wurtzite Ga0.75Sc0.25N with Lu on 2.08% of the cation sites, stress-free, one quasi-random Ga35Sc12LuN48 cell, single domain | r2SCAN+rVV10 (remark: this method missed its lab check) | piezoelectric coefficient d33 9.7 pm/V | piezoelectric coefficient d31 -3.9 pm/V | piezoelectric coefficient d15 -3.6 pm/V | substrate-clamped piezoelectric response d33,f along c 6.05 pm/V
gas-phase reaction Sr(hfac)2 + H2O → Sr(OH)(hfac) + Hhfac, hfac: hexafluoroacetylacetonato | PBE0-D3(BJ) (remark: not checked against measurements) | enthalpy of reaction at 298 K 147.8 kJ mol⁻¹ | reaction entropy change at 298 K, 1 bar 56 J/(mol K)
tetragonal perovskite BaTiO₃, Ru_Ti | r2SCAN with HSE06 band edges (remark: the perfect host is probably unstable at 0 K; less sure for a partly filled d or f shell; a charge may not be stable; the host's gap is unsure) | transition level ε(4+/3+) measured from the VBM 0.63 eV | transition level ε(4+/3+) measured down from the CBM 2.68 eV | transition level ε(3+/2+) measured from the VBM 0.70 eV | transition level ε(3+/2+) measured down from the CBM 2.60 eV | transition level ε(2+/+) measured from the VBM 0.91 eV | transition level ε(2+/+) measured down from the CBM 2.40 eV
anatase TiO₂/HfO₂ (001) superlattice, 1 and 1 cation planes in turn, stress-free, space group C2, the ideal anatase cell's axes a ≤ b | LDA (remark: not checked against measurements) | mean Ti polar displacement along the a axis 0.086 Å | average b-axis polar displacement of titanium atoms 0.086 Å | average polar shift of Ti in the c direction 0.000 Å
Si(100)(2×1) with 0.5 ML NH₂ and 0.5 ML H paired on each dimer, with NH₂ confined to one side of the row, Cl atom (bonded to Si; Cl-Si 2.18 Å) of intact adsorbed SiH2Cl2, adsorbed at an areal density of 0.85/nm² | HSE06 ΔSCF on r2SCAN+rVV10 geometries (remark: not checked against measurements; at best metastable, as a reacted form is lower) | Cl 2p3/2 binding energy minus that of Cl bonded to Si in gaseous SiH₂Cl₂ -3.73 eV
amorphous In-Ga-Zn-O (In:Ga:Zn = 2:1:3), In atom (bonded to 5 O; 2.66 Å from the defect) at interstitial H (charge +1; as a hydroxyl; nearest metals Ga at 2.4 Å, In at 2.6 Å, In at 2.7 Å, In at 2.8 Å and In at 3.1 Å) | LAK on r2SCAN geometries (remark: such values missed their lab check, which had only other elements; a learned potential made the glass) | C_Q(¹¹⁵In) 141 MHz
gaseous SiMe2(SiMe3), name: dimethyl(trimethylsilyl)silicon | ωB97M-V//ωB97X-D3(BJ) | Si 3p component of the MO hosting the attached electron after geometry relaxation of the anion 68 % | Si 3s component of the MO hosting the attached electron after geometry relaxation of the anion 16 % | H 1s component of the MO hosting the attached electron after geometry relaxation of the anion 7 % | C 2p component of the MO hosting the attached electron after geometry relaxation of the anion 5 % | excess-electron orbital RMS radius (optimised anion) 2.0 Å
amorphous Ta2O5, one H2 molecule | PBE0-D3(BJ) on r2SCAN+rVV10 geometries (remark: not checked against measurements; a learned potential made the glass) | median over 5 cells of the minimum solution energy (relative to the free gas, negative if bound) -0.11 eV
surface reaction between Al(CH₃)₃F* and RhF₅* giving Al(CH₃)₂F* and Rh(CH₃)F₅* on rhodium (111) | RPBE//rev-vdW-DF2 (remark: a bond is so stretched that an adsorbate may be little more than its pieces; a pose with a barely broken bond is lower; only an estimate, as no saddle converged; further bonds break past the saddle) | transition-state energy relative to the separately adsorbed reactants 1.31 eV
amorphous Ga2O3, O atom (bonded to 3 Ga; 3.15 Å from the defect) at an O vacancy (charge +2; the missing O was bonded to 3 Ga; nearest metals Ga at 2.4 Å, Ga at 2.5 Å, Ga at 2.6 Å, Ga at 3.5 Å and Ga at 3.5 Å) | HSE06 on r2SCAN geometries (remark: such values missed their lab check; a learned potential made the glass; includes a lasting rearrangement of the glass) | C_Q(¹⁷O) 6.29 MHz
bare (110) face of NiAl, surface Al atom (bonded to 6 Ni and 4 Al, and to Br of the adsorbate; 0.1 Å above the adsorbate-free surface's top heavy atom; one of 2 alike) beside reacted SiBr4 (split into Br3Si (on Al and Ni) and Br (on Al and Ni)), adsorbed at an areal density of 1.08/nm² | PBEsol ΔSCF on r2SCAN+rVV10 geometries (remark: its lab check passed, but had no case like this; other products may be lower) | XPS chemical shift of Al 2p3/2 from the substrate component 0.34 eV
IrAl in Pm-3m, interstitial Al, Al-Ir dumbbell on Ir's site, oriented about ⟨110⟩ | PBEsol + dilute-defect thermodynamics (remark: not checked against measurements; pairs of vacancies form at almost no cost in this crystal) | apparent activation energy of defect formation at 300 °C in the perfectly stoichiometric compound 8.61 eV | effective defect formation energy E_f,eff from the local Arrhenius slope of concentration at 300 °C, off-stoichiometric with 0.2 at.% excess Al 8.50 eV | effective defect formation energy E_f,eff from the local Arrhenius slope of concentration at 300 °C, off-stoichiometric with 0.2 at.% excess Ir 8.72 eV
Si₂N₂O in #36, Sn_Si, charge -1, spin 1/2, about C1 symmetry, nucleus: Si with 1 O at 1.64 Å and 3 N at 1.66 to 1.72 Å, 3.09 Å from the atom with the most spin | r2SCAN on HSE06 geometries (remark: this charge is never the stable one) | atomic spin population (Voronoi partitioning) 0.005 electrons
RhAl in #221, suspended (110)-oriented film, 0.21 nm in thickness,, 1 monolayer | RPBE on rescaled r2SCAN geometries (remark: not checked against measurements) | formation energy per atom relative to the parent bulk crystal at 0 K 1.451 eV atom⁻¹ | energy relative to bulk, normalised to the nominal surface area (T = 0 K) 1.80 J m-2
adsorbate-free Al(111), surface Al atom (bonded to 9 Al, and to B of the adsorbate; 0.2 Å above the adsorbate-free surface's top heavy atom) beside intact adsorbed BCl3, adsorbed at an areal density of 0.91/nm² | r2SCAN+rVV10 | minimum Al–Al bond length 2.81 Å | longest Al–Al bond length 2.97 Å | aluminum–boron bond distance to the adsorbate 2.22 Å
the aqueous cleavage of the Si-N bond of Si(NH2)-NH at a corner of the cage Si4(NH)6, whose other corners bear H (a cluster model of silicon nitride) by H3PO4, 3 further explicit waters, etchant at 1 mol/L, an alternative to the lowest path found, associative path | ωB97M-V/C-PCM//B3LYP-D4 (remark: this method missed its lab check; ωB97M-V's Si-N barriers are far below those from measured etch rates) | Gibbs free energy barrier at 25 °C (largest rise from the reactants or any preceding minimum) 25.0 kJ mol⁻¹
Al(CH3)3 adsorbed on the bare Ru(10-10) surface, undissociated, 1.09 molecules/nm² | r2SCAN+rVV10 (remark: partly dissociated, with a bond stretched by over 18%; at best metastable, as a reacted form is lower in r2SCAN+rVV10) | shortest adsorbate–surface Al–Ru distance 2.56 Å | shortest adsorbate–surface C–Ru distance 2.20 Å | largest Al-C bond length change upon adsorption 0.352 Å | largest C-H bond length change upon adsorption 0.012 Å
amorphous InGaZnO₄ (a-InGaZnO₄), O atom (bonded to 3 In and 1 Zn; 3.98 Å from the defect) at interstitial H (charge +1; as a hydroxyl; nearest metals Ga at 2.5 Å, Ga at 2.6 Å, In at 2.6 Å, Ga at 2.9 Å and Zn at 3.1 Å) | r2SCAN (remark: such values missed their lab check; a learned potential made the glass) | C_Q(¹⁷O) -2.04 MHz | EFG asymmetry parameter η 0.37
InP, Ba_In, chemical potentials referenced to the elemental phases | HSE06 (remark: not converged with the cell's size; not checked against measurements) | charge-state +1 formation energy (EF at the VB maximum) 0.78 eV
gaseous ZrCl2I, name: dichloroiodozirconium | CCSD(T)//ωB97X-D3(BJ) (remark: not checked against measurements; a ground state's spin is unsure) | EA_adiab 1.52 eV
wurtzite AlN with Zr on 6.25% of the cation sites and compensating vacancies on 2.08% of the cation sites, stress-free, one quasi-random Al44Zr3N48 cell | HSE06 | ε⊥(0) relative to c at fixed strain 8.29 | εzz (static, z ∥ c) at constant strain 11.67
slab model of the orthorhombic Pca21 ZrO₂ (100) surface (free-standing, 6 cation layers), polar along c, 1 × (2 N in place of 3 O) on each face of the 26 Å² cell | r2SCAN on r2SCAN+rVV10 geometries (remark: not checked against measurements) | γ_surf (mean of both faces, relative to the crystal and free NH3 and H2O at 0 K) 5.2 J m-2 | energy with respect to the bulk monoclinic (P21/c) phase and isolated NH₃ and H₂O molecules at 0 K 1443.0 meV per cation | energy of the parent bulk crystal relative to the bulk monoclinic (P21/c) phase 50.0 meV per cation | net energy cost per swap of 3 O in the bare film for 2 N, supplied by NH₃ with loss of H₂O (negative if downhill) 5.941 eV | vacuum-level difference ΔE_vac between the two sides (absolute value) 0.04 eV
CH₃-terminated amorphous SiO₂ (4.1 Si-CH₃ nm⁻²), Cl atom (bonded to Si of the surface) of reacted atomic Cl (bonded to the surface, from which CH3 came loose), adsorbed at an areal density of 0.69/nm² | r2SCAN+rVV10 (remark: one small patch, and a learned potential made the glass; other products may be lower) | length of the Cl-Si bond to the substrate 2.05 Å | z − z(top heavy atom of the adsorbate-free surface) -0.6 Å
trifluoroacetylacetone (enol) adsorbed on bare TiN(100), coverage 0.86 per nm², intact | vdW-DF2 (remark: at best metastable, as a reacted form is lower in r2SCAN+rVV10) | shortest adsorbate–surface O–Ti distance 1.98 Å
O vacancy occupied by two H in amorphous In-Ga-Zn oxide with In:Ga:Zn = 1:1:4, averaged over sites | HSE06 + transition-state theory with r2SCAN prefactors (remark: a learned potential made the glass; not checked against measurements; a larger cell would probably lower r2SCAN's barrier at some sites) | log10 of the lowest-barrier reaction rate (per second) from two H on metals to H₂ at 100 °C in charge state 0 -7.9 | log10 of the lowest-barrier reaction rate (per second) from two H on metals to H₂ at 250 °C in charge state 0 -1.8 | log10 of the lowest-barrier reaction rate (per second) from two H on metals to H₂ at 400 °C in charge state 0 1.6
the aqueous cleavage of the Ge-Ge bond of Ge(GeH3)(OH)2-GeH3 (a cluster model of germanium) by HF2⁻ with NH4⁺, 3 further explicit waters, etchant at 1 mol/L, its parts already together, direct path with no adduct | ωB97M-V/C-PCM//B3LYP-D4 (remark: this method missed its lab check; ωB97M-V's barriers for Ge and SiGe are far above those from measured etch rates) | Gibbs free energy barrier at 25 °C (largest rise from the reactants or any preceding minimum) 127.8 kJ mol⁻¹ | decadic logarithm of the Eyring–Polanyi rate per bond in s⁻¹ at 25 °C with the pre-formed etchant complex at 1 mol dm⁻³ -9.6
hydrogen loss from adsorbed CH₃CH₂CH₂CH₂ (CH₃CH₂CH₂CH₂* → CH₃CH₂CH₂CH* + H*) on the Ni/Si-terminated NiSi(010) slab with bulk axes b < a < c | r2SCAN+rVV10//rev-vdW-DF2 (remark: the same calculation in rev-vdW-DF2 missed its lab check) | activation energy from the adsorbed reactant 1.49 eV
GaN, v_Ga–Al_Ga, charge 0, spin 3/2, about Cs symmetry, nucleus: Ga with 4 N at 1.91 to 1.96 Å, 3.83 Å from the atom with the most spin, mean of 2 alike | r2SCAN on HSE06 geometries (remark: the isotropic part lacks core polarization; in a test radical the isotropic part was over 25% off the all-electron value) | Fermi contact term for ⁶⁹Ga -31.6 MHz | dipolar hyperfine coupling T(⁶⁹Ga) (A∥ = A_iso + 2T) 0.21 MHz
the reaction Ir(MeCp)(chd)* + H* → Ir(chd)* + MeCpH* on Ir(111), MeCpH: 1-methylcyclopentadiene, chd: 1,3-cyclohexadiene | r2SCAN+rVV10//rev-vdW-DF2 (remark: the same calculation in rev-vdW-DF2 missed its lab check; only an estimate, as no saddle converged) | transition-state energy relative to the separately adsorbed reactants 1.04 eV
Ca₅Pt₂ in #15, r2SCAN-optimized geometry with lattice parameters b < c < a | r2SCAN | resistivity-mean free path product ρλ in the constant-λ approximation (from the orientationally averaged conductivity) 27.9 ×10⁻¹⁶ Ω m²
amorphous Si₄₆N₃₂C₂₆H₂₈ (SiCN:H, [H] = 21 at.%), reaction Si-C + NH3 → Si-NH2 + H-C of one molecule with one Si-C bond, at one 1.91 Å bond picked as typical, with the attacked Si bonded to 2 N and 2 C, and the leaving C to 4 Si at angles of 98°, 118° and 137° to the bond, in the product | r2SCAN+rVV10 (remark: the glass is a bond-switching model; other bonds change too) | partial charge of the attacked silicon from Bader analysis 2.87 e | Bader charge on the leaving C atom -2.10 e | net atomic charge of the molecule's N from Bader analysis -1.63 e | Bader charge q(H) of the transferred atom -0.02 e
reaction of H₃O⁺(aq) with the GaP model cluster Ga(OH)₂(H₂O)-PH₂ that hydrolyzes the Ga–P bond, hydrolysis in 1 M etchant with 2 extra explicit solvent waters | ωB97M-V/SMD//B3LYP-D4 (remark: this method missed its lab check; includes the metal's uptake of water; the metal may hold too few waters) | free energy of the pre-reaction complex with respect to the isolated reactants at 25 °C -27.1 kJ mol⁻¹ | Gibbs energy of the first transition state relative to the separated reactants (3 H transfers, 25 °C) 43.5 kJ/mol | G_rel of the product complex (25 °C, reference: infinitely separated reactants) -20.1 kJ mol⁻¹